C6H6AgNO4 [P21/c] was studied in r²SCAN+rVV10, where its C11 equals 26.8 GPa, its C12 equals 17.0 GPa, its C13 equals 18.9 GPa, its C22 equals 73.8 GPa, its C23 equals 34.9 GPa and its C33 equals 42.2 GPa. monoclinic Li2NiMn(PO4)2 [P21/m, no. 11] was studied in r²SCAN+U, where its effective mass of holes in the b direction equals 28 m_0. orthorhombic La9Ni5O19 [Fmm2, no. 42] was studied in r²SCAN+U, where its electron effective mass m_e* along the a direction equals 0.39 m_0. Within r²SCAN+U+rVV10, triclinic CsPb2VBr8 [P-1, no. 2] is found to have a centroid of the occupied V 3d PDOS (E_VBM = 0) of -1.58 eV, a 4p orbital population per Br atom (occupied states) of 5.4 and a centroid of the occupied Br 4p PDOS (E_VBM = 0) of -1.78 eV. C2H4AlCl4Cu [Pna21] was studied in r²SCAN+rVV10, where its mean atomic volume equals 16.3 Å3/atom. triclinic MnIn2VCl6 [P-1, no. 2] was studied in r²SCAN+U, where its centroid of the occupied V 3d PDOS (E_VBM = 0) equals -0.95 eV, its 3p orbital population per Cl atom (occupied states) equals 5.6 and its centroid of the occupied Cl 3p PDOS (E_VBM = 0) equals -3.53 eV. Within r²SCAN, orthorhombic HfCuAl [Imm2, no. 44] is found to have a width of the hyperbolic region of 0.00 eV and a ⟨ε_2^inter⟩ (800–2500 nm) of 28. trigonal Cs3BaNi2F9 [P-3m1, no. 164] was studied in r²SCAN+U, where its electron effective mass m* equals 16.00 m_0. Within r²SCAN, hexagonal CaRu2Al9 [P6/mmm, no. 191] is found to have a 450 nm reflectance of 56 %, a 550 nm reflectance of 56 %, a 633 nm reflectance of 54 % and a 650 nm reflectance of 54 %. orthorhombic Mg6ZnGa2 [Immm, no. 71] was studied in r²SCAN, where its absorptive part of the interband relative permittivity at 3 eV equals 12 and its absorptive part of the interband relative permittivity at 5 eV equals 2.8. Yb4Bi3 [I-43d] was studied in r²SCAN+rVV10, where its shortest Yb–Bi bond length equals 3.16 Å. Within r²SCAN, monoclinic Sc4GeSbSe2 [P2/m, no. 10] is found to have a mean net atomic charge of Sc from Bader analysis of 1.61 e, a mean net atomic charge of Ge from Bader analysis of -1.91 e, a mean net atomic charge of Sb from Bader analysis of -1.62 e and a mean net atomic charge of Se from Bader analysis of -1.46 e.